Simulation summary

An O atom (neighbours Ga at 1.84 Å (which has 4 O), Zn at 1.94 Å (4 O), In at 2.14 Å (6 O); 3.08 Å from the defect) at an O vacancy (charge +2; the missing O was bonded to 1 Ga and 2 Zn; nearest metals Ga at 2.0 Å, Zn at 2.1 Å, Zn at 2.7 Å, Ga at 3.1 Å and Ga at 3.1 Å) in InGaZnO4 (amorphous, quench rate = 3 K/ps) was studied in r²SCAN ΔSCF (remark: not checked against measurements; a learned potential made the glass; the structure isn't a minimum in HSE06; includes a lasting rearrangement of the glass; without the cell's charged background, about 0.2 eV higher per unit of positive charge), where its O 1s core-level binding energy shift relative to the O average in the defect-free film equals -0.25 eV.